3C-SiC, Al_C center / DD-RSH-CAM (remark: a further charge may be stable; this method missed its lab check) / minimum stable charge state: -1 e
O solute occupying an interstice in the Σ9 (114)/[1-10] symmetric tilt GB of bcc Mo, uniaxial tensile strain along the GB normal at 0 K with fixed transverse dimensions, one oxygen atom per 0.21 nm² of GB, bicrystal of 36 sites, 4.5 Å wide at its narrowest, 14 Å between GBs / DFT-r2SCAN / mean lateral stress (at the highest normal stress, tension positive): 9.7 GPa / shear stress on the boundary plane (at the highest normal stress): 0.0 GPa